Calculated properties

According to LC-ωPBE-D3(BJ)/SMD//B3LYP-D4, Si-N bond scission by aqueous NH3 in SiF3-NHSiH3 (a model cluster for Si3N4) (3 further explicit waters, etchant at 1 mol/L, associative path) (remark: this method missed its lab check; the change with temperature is unreliable; ωB97M-V's Si-N barriers are far below those from measured etch rates) has a log10(k_Eyring/s⁻¹) per bond at 80 °C with 1 mol/L etchant of 4.5.
At the ωB97M-V/C-PCM//B3LYP-D4 level, Si-N bond scission by aqueous H3PO4 in Si(NHSiH3)(NH2)2-NH2 (a model cluster for Si3N4) (3 further explicit waters, etchant at 1 mol/L, associative path) (remark: this method missed its lab check; the change with temperature is unreliable; ωB97M-V's Si-N barriers are far below those from measured etch rates) shows a log10(k_Eyring/s⁻¹) per bond at 80 °C with 1 mol/L etchant of 6.0 and a log10(k_Eyring/s⁻¹) per bond at 160 °C with 1 mol/L etchant of 7.1.
At the PBE0-D3(BJ)/SMD//B3LYP-D4 level, the aqueous reaction Si(NHSiH3)2(NH2)-NHSiH3 + F⁻ (Si–N cleavage, SiN_x cluster model) (3 further explicit waters, etchant at 1 mol/L, associative path) (remark: this method missed its lab check; the change with temperature is unreliable; ωB97M-V's Si-N barriers are far below those from measured etch rates) shows a log10(k_Eyring/s⁻¹) per bond at 80 °C with 1 mol/L etchant of -1.2.
According to ωB97M-V/C-PCM//B3LYP-D4, the wet-etch reaction in which HCl in water breaks the Si-Si bond of silicon modeled as a SiH2(SiH3)-SiH3 cluster (3 further explicit waters, etchant at 1 mol/L, its parts already together, direct path with no adduct) (remark: this method missed its lab check; the change with temperature is unreliable) has a log10 of the pseudo-first-order Eyring rate constant per bond in s⁻¹ at 80 °C and 1 mol/L preassociated etchant of -7.5.